Simulation summary

With RPBE + Boltzmann transport, we obtain for bcc columbium (remark: the phonons aren't converged) a phonon-limited resistivity at 295 K of 17.6 μΩ cm and a phonon-limited resistivity at 373 K of 22.6 μΩ cm. With r²SCAN + Boltzmann transport, we obtain for orthorhombic CoYGe2 (Cmcm, orthorhombic) (remark: this method missed its lab check) a phonon-limited resistivity at 295 K (along a) of 17.4 μΩ cm, a phonon-limited resistivity at 295 K (along b) of 59.3 μΩ cm, a phonon-limited resistivity at 295 K (along c) of 13.9 μΩ cm and a phonon-limited resistivity at 295 K (averaged over directions) of 20.5 μΩ cm.